Computed values

compound; space group; system; theory; result
AuCuSb; P4/nmm; -; WC; electronic DOS in a window of about ±0.4 eV centered on the Fermi energy 0.361 states/eV per atom
Si2VZr; Pmmm; -; PBE; "electronic DOS in a window of about ±0.2 eV centered on the Fermi energy 0.778 states/eV per atom; Fermi velocity averaged over the Fermi surface 3.655 10⁵ m/s; G_VRH 51.84 GPa; isotropic Young's modulus in the Voigt–Reuss–Hill (VRH) scheme 137.5 GPa; ν_H 0.326; polycrystalline longitudinal elastic wave velocity v_l 6.168 km/s"
In2Ga2SSe3; P3m1; at 1 GPa; HSE06@PBE; calculated direct gap E_g,dir 1.290 eV
Sn2Bi2SeTe4; Cm; -; PET-MAD-S 1.6 (machine-learned potential); volume per atom 34.6 Å³/atom